First-principles data

Compound	Symmetry	Case	Theory	Remark	Result
m-ZrO2	-	N_O–Nb_Zr center, charge 0, on the O site with 4 Zr at 2.15 to 2.27 Å, atom: O with 1 Nb at 1.97 Å and 2 Zr at 2.14 to 2.21 Å, 2.0 Å from the defect	PBEsol ΔSCF on r²SCAN geometries	such values missed their lab check	O 1s BE shift referenced to the same crystallographic site in the pristine host 0.19 eV; O 1s core-level binding energy shift relative to the average over O sites in the perfect crystal -0.04 eV
cubic GaAs	-	W_i defect, charge +1, spin 1/2, about C3v symmetry, nucleus: As with 4 Ga at 2.37 to 2.46 Å, 5.11 Å from the atom with the most spin	DD-PBE0 on HSE06 geometries	-	arsenic-75 quadrupolar coupling constant CQ 45.9 MHz; site spin magnetisation (Voronoi-cell integration) 0.035 electrons
an extra W atom in organosilicate glass (SiCOH) with CH2 as a quarter of its bridges	-	charge +1, Fermi level at mid-gap, mean over cells' lowest sites	PBEsol on r²SCAN geometries	not checked against measurements; the glass is a bond-switching model	solution energy with respect to elemental bulk W 6.04 eV; solution energy (atomic W reference) -3.11 eV
V_O + 2 H near the a-HfO2/a-Al2O3 interface	-	0.1 Å into the amorphous Al2O3 from interface 1	HISS	one site in one model; a lower structure may be missing; the passivant doesn't stay bonded at the defect; includes a wider rearrangement of the stack; not checked against measurements	E_bind(2 H) referenced to free atoms, positive for binding, at EF = EV of a-HfO2 11.81 eV; E_bind(2 H) referenced to free atoms, positive for binding, at EF = midgap of a-HfO2 5.46 eV
Ga1 In1 O4 Zn1	-	oxygen recoil atom, layered, Ga/Zn-ordered structure, axes b < a < c, bonded to 3 In and 1 Zn, 182-atom cell at 0 K, kicked about 3° off [010], 43° from pointing at a bonded neighbour, on a line that passes 0.2 Å from the O atom 3.3 Å ahead, one trajectory after a recoil of 14.3 eV	r²SCAN molecular dynamics	may be off, as a trajectory didn't conserve energy well	distance of the primary knock-on atom (PKA) from its initial position at 313.12 fs 4.03 Å; distance of the primary knock-on atom (PKA) from its initial position at 470.62 fs 3.63 Å
sinoite (Si2N2O)	-	B_Si–F_O center, charge -1, spin 1/2, about C1 symmetry, nucleus: B with 3 N at 1.47 to 1.49 Å, part of the defect, 3.5 Å from the atom with the most spin	r²SCAN on HSE06 geometries	this charge is never the stable one; in a test radical the isotropic part was over 25% off the all-electron value	isotropic ¹¹B hyperfine coupling constant -0.16 MHz; axial part b of the boron-11 hyperfine tensor (where A∥ = a + 2b) 0.95 MHz
amorphous In-Zn-O with In:Zn = 1:3	-	O atom (bonded to 1 In and 3 Zn; 3.88 Å from the defect) at interstitial H (charge -1; as a hydroxyl; nearest metals Zn at 2.4 Å, Zn at 2.4 Å, Zn at 2.7 Å, Zn at 2.8 Å and Zn at 2.9 Å)	r²SCAN	not checked against measurements; a learned potential made the glass; it may ionize in a larger cell; metals trap two of the electrons, and in HSE06 such forms are almost never as stable as charge +1; includes a lasting rearrangement of the glass; without the cell's charged background, about 0.2 eV higher per unit of positive charge; with the core hole its sign may differ	O 1s binding energy shift in the initial-state approximation, relative to the O mean in the pristine film 0.00 eV; ΔEB(O 1s, initial state) with respect to the same site in the defect-free cell 0.14 eV
hexagonal Cd1 Se1	P63mc	selenium vacancy at the (0001) I2 stacking fault, charge 0	HSE06 on r²SCAN geometries (VASP)	not checked against measurements	E_seg at the site nearest the fault plane, negative for binding 0.028 eV; E_seg at the most stable site near the fault, negative for binding -0.001 eV
β-Si3N4(0001) with 6.0 NH2 and 6.0 NH per nm²	-	etch step (*N)2(*NH)Si(SH) + HCl(g) → (*N)2(*NH)SiCl + H2S(g) (HCl replacing SH), 1.50 nm² cell	HSE06-D3(BJ)//r²SCAN+rVV10 with a ωB97M-V cluster correction	r2SCAN+rVV10 missed its lab check on barriers; a higher saddle may lie on the way; a lower path may exist; the saddle may be that of another motion	energy of the transition state with respect to the infinitely separated reactants 1.44 eV; reverse activation energy relative to the adsorbed products 2.09 eV
cleavage by aqueous H3PO4 of the Ti–N bond in a Ti(OH)3-NHTi(OH)3 cluster modeling the oxidized surface of titanium nitride	-	3 further explicit waters, etchant at 1 mol/L, a path on which the metal first binds the new group	r²SCAN-D4/SMD//B3LYP-D4	this method missed its lab check; the change with temperature is unreliable; rough, as its top isn't a saddle; the metal has fewer neighbors than in many solids, so may react far more easily than its film; the metal may hold too few waters; ωB97M-V's barriers on metals are below measured ones; forms with a further bridge, which can be much lower, were left out	log₁₀(k_TST/s⁻¹) per bond (80 °C, [etchant] = 1 M) 5.7; log₁₀(k_TST/s⁻¹) per bond (160 °C, [etchant] = 1 M) 7.0
CO2 adsorbed on bare Ta(110)	-	coverage 0.81 per nm², intact	r²SCAN+rVV10	at best metastable, as a reacted form is lower in r2SCAN+rVV10	minimum O-Ta distance between adsorbate O and surface Ta 2.12 Å; minimum C-Ta distance between adsorbate C and surface Ta 2.14 Å; largest adsorption-induced change in C-O bond length 0.266 Å
surface-hydroxylated bixbyite-structured In2O3(111) bearing 3.4 bridge-bonded OH per nm²	-	surface In atom (bonded to 5 O, and to O of the adsorbate; 1.2 Å below the adsorbate-free surface's top heavy atom; In-O 2.10 to 2.34 Å, In-adsorbate O 2.33 Å) beside intact adsorbed HCOOH, coverage 0.56 per nm²	r²SCAN ΔSCF on r²SCAN+rVV10 geometries	at best metastable, as a reacted form is lower	indium 3d5/2 core-electron binding energy shift (ΔCEBE) from the same level in the substrate 0.15 eV; initial-state part of BE(In 3d5/2) − BE(substrate In 3d5/2) 0.00 eV; final-state contribution to the In 3d5/2 core-level shift relative to the substrate peak 0.15 eV
reaction Ru(Me-amd)(CO)* → Ru(Me-amd)* + CO* on Al/Ru-terminated RuAl(110)	-	Me-amd: N,N'-dimethylacetamidinate	optB88-vdW//rev-vdW-DF2	the same calculation in rev-vdW-DF2 missed its lab check	transition-state energy relative to the adsorbed reactant 0.55 eV
HNMe2 adsorbed on Si(100)-(2×1), with one Br on each dimer atom	-	coverage 0.85 per nm², intact	r²SCAN+rVV10	not checked against measurements	ΔE_ads (negative means binding) -0.32 eV
amorphous ZrO2 on amorphous Al2O3	-	Al atom (bonded to 3 O at 1.81 to 1.82 Å and 1 Zr at 2.89 Å; 1.6 Å from the defect's centre; 1.2 Å into the amorphous Al2O3 from the interface) at an O vacancy (charge 0; 0.5 Å into the amorphous Al2O3 from the interface) in a stack	r²SCAN ΔSCF on HSE06 geometries	atoms' shifts narrowly missed their lab check; one small model of the interface; the frozen core made Al's shifts 12% off in test molecules	Al 2p binding energy shift with respect to the same atom without the defect -1.23 eV
ZnO (wurtzite), Cd content 8.33% of cation sites	-	(0001) film at +1% biaxial strain, one quasi-random Zn44Cd4O48 cell, uniform polarization reversal through the layered hexagonal structure	HSE06 on r²SCAN+rVV10 geometries	not checked against measurements	energy barrier to polarisation reversal, ΔEb 229.9 meV per formula unit
wurtzite-type GaN with strontium substituted on 16.7% and germanium on 16.7% of the cation sites	-	stress-free, one quasi-random Ga32Sr8Ge8N48 cell	r²SCAN+rVV10	-	average internal parameter u 0.3792
cleavage of the W–O bond by HF in water for the WO2(OH)-OWO2OH cluster model of WO3	-	1 further explicit water, etchant at 1 mol/L, a path on which the metal first binds the new group	ωB97M-V/C-PCM//B3LYP-D4	this method missed its lab check; includes the metal's uptake of water; the metal may hold too few waters; forms with a further bridge, which can be much lower, were left out	reactant-complex free energy at 25 °C, referenced to the free reactants 26.6 kJ/mol; ΔG at 25 °C from the separated reactants to the first transition state (W–F bond formation with hydrogen transfer) 0.8 kJ/mol; ΔG of the intermediate vs. separated reactants (bond intact, new ligand other than H2O on the metal, 25 °C) -46.9 kJ/mol; ΔGPC relative to isolated reactants (T = 25 °C) -1.4 kJ/mol
In-Ga-Zn oxide (amorphous, 2:3:1 metal atomic ratio)	-	Ga atom (neighbours O at 1.80, 1.84, 1.86 and 1.86 Å; nearest metal Ga at 2.96 Å), defect-free, quenched sample 7	r²SCAN ΔSCF	not checked against measurements; a learned potential made the glass	core-electron binding energy shift ΔCEBE of Ga 2p from the Ga mean in the defect-free film -0.26 eV
N diffusion along the coincidence interface of Mo(001) with TiN(001)	-	matched at 8:9 surface cells, rotated by 45°, TiN strained by -0.7% and -0.7%	r²SCAN	this method missed its lab check; an idealized interface	relative stability of substitutional N (energy above the lowest-energy N state there) 0.00 eV; interstitial nitrogen energy relative to the most stable nitrogen state there 0.10 eV
bare (100) face of TiN	-	surface Ti atom (bonded to 5 N, and to F of the adsorbate; 0.1 Å above the adsorbate-free surface's top heavy atom) beside reacted CF (split into C (on N and Ti) and F (on Ti)), coverage 0.86 per nm²	r²SCAN ΔSCF on r²SCAN+rVV10 geometries	its lab check passed, but had no case like this; its calibration, in a metal, may not carry over; other products may be lower	Ti 2p3/2 binding energy (referenced to the Fermi level, calibrated to one measured line) 455.61 eV
fluorinated anatase TiO2(101), with 5.2 terminal F and 5.2 bridging F per nm², after replacing 2.6 O per nm² by 2 F each	-	1.16 nm² cell	HSE06//r²SCAN+rVV10	a rebuilt layer, which a real surface needn't reach	vacuum-level shift ΔE_vac from the unmodified surface, with the slab-interior potential as reference -0.08 eV
the aqueous equilibrium [Pb(C2O4)(H2O)3] ⇌ [Pb(C2O4)(OH)(H2O)2]⁻ + H⁺	-	ligand, in any protonation state: oxalate	PBE0-D3(BJ)/SMD//B3LYP-D4 with 12 explicit outer waters	the same calculation in ωB97M-V/SMD missed its lab check; the method's mean absolute error on like measurements is 2.2 log units	acidity constant pK_a at 25 °C 7.5
In-Ga-Zn oxide (amorphous, 2:1:2 metal atomic ratio)	-	defect-free	r²SCAN with semicore states	such values missed their lab check; a learned potential made the glass	ensemble average of the mean ¹⁷O C_Q magnitude over 7 quenched structures 3.24 MHz; average absolute oxygen-17 quadrupole coupling constant C_Q (smallest of 7 quenched samples) 3.04 MHz; mean ¹⁷O QCC magnitude (C_Q, highest of 7 quenched configurations) 3.42 MHz; 1σ sample-to-sample spread in the mean absolute ¹⁷O quadrupolar coupling constant C_Q across 7 quenched samples 0.15 MHz; average absolute ⁶⁷Zn quadrupole coupling constant C_Q over 7 quenched models 21.4 MHz; minimum mean magnitude of the ⁶⁷Zn nuclear quadrupole coupling constant C_Q over 7 quenched samples 19.2 MHz
hydroxylated α-Al2O3(0001) (5.1 terminal OH/nm², 5.1 bridging OH/nm²)	-	surface O atom (bonded to 2 H and Al; donating an H bond to O; 0.1 Å below the adsorbate-free surface's top heavy atom) beside reacted HBr (split into Br (on Al) and H (on O)), coverage 0.73 per nm²	r²SCAN ΔSCF on r²SCAN+rVV10 geometries	its lab check passed, but had no case like this; other products may be lower	O 1s binding energy (referenced to the vacuum level of the adsorbate-free surface, calibrated to one measured line) 539.71 eV; oxygen 1s core-electron binding energy shift (ΔCEBE) from the same level in the substrate 3.19 eV; initial-state part of BE(O 1s) − BE(substrate O 1s) 2.04 eV; final-state contribution to the O 1s core-level shift relative to the substrate peak 1.15 eV
the reaction C2H2* → 2 CH* on Al-terminated Ni2Al3(10-11)	-	-	harmonic transition-state theory on r²SCAN+rVV10//rev-vdW-DF2	the same calculation in rev-vdW-DF2 missed its lab check on barriers	log10(k1/s⁻¹), forward step, T = 200 °C -6.3; log10(k1/s⁻¹), forward step, T = 300 °C -2.9; log10(k1/s⁻¹), forward step, T = 400 °C -0.4; base-10 logarithm of the per-site reverse rate constant in s⁻¹ at 300 °C and unit coverages -19.2; log10 of the reactive sticking coefficient at 300 °C 0.0
a parallel bilayer of Bi2Te3 sliding from AbCaB CaBcA to AbCaB AbCaB stacking	-	sites lettered from the bottom, anions in capitals	optB86b-vdW	not checked against measurements	lattice parameter fixed to that of the isolated monolayer 4.367 Å
gas-phase dissociation Te(NH2)(OtBu)⁻ → Te(OtBu) + NH2⁻	-	-	ωB97M-V//ωB97X-D3(BJ)	not checked against measurements	ΔE of dissociation at 0 K 2.37 eV
In-Ga-Zn oxide (amorphous, 10:1:1 metal atomic ratio)	-	Ga atom (with a share of the trapped electrons; neighbours O at 1.82, 1.85 and 1.88 Å; nearest metal In at 2.69 Å; 4.02 Å from the defect) at interstitial H (charge -1; as a hydroxyl; nearest metals In at 2.6 Å, In at 2.6 Å, In at 2.8 Å, In at 2.9 Å and Zn at 2.9 Å)	r²SCAN	a learned potential made the glass; metals trap two of the electrons, and in HSE06 such forms are almost never as stable as charge +1; includes a lasting rearrangement of the glass	increase in s-electron count within the atomic sphere relative to the same atom without the defect 0.05
amorphous Ga-Zn-O with Ga:Zn = 2:1	-	O atom (bonded to 2 Ga and 1 Zn at 1.81 to 1.88 Å), defect-free, quenched sample 5	r²SCAN with semicore states	such values missed their lab check; a learned potential made the glass	nuclear quadrupole coupling constant C_Q of ¹⁷O 4.08 MHz
o-HfO2	Pca21	F_O–Ti_Hf center, charge 0, spin 1/2, on the O site with 3 Hf at a mean 2.10 Å, about C1 symmetry, nucleus: Hf with 7 O at 2.04 to 2.24 Å, 3.9 Å from the atom with the most spin	HSE06	hardly checked against measurements for such a metal; the electron may be partly the host's own; the isotropic part lacks core polarization	¹⁷⁷Hf Fermi contact hyperfine interaction 3.48 MHz; axial part (A∥ − A_iso)/2 of the ¹⁷⁷Hf hyperfine tensor 0.28 MHz
Si diffusion along the Mo Σ13(431)[-111] symmetric tilt GB (bcc)	-	-	r²SCAN	this method missed its lab check	segregation energy referenced to the solute's lowest-energy site in bulk Mo (negative values favor segregation) -0.76 eV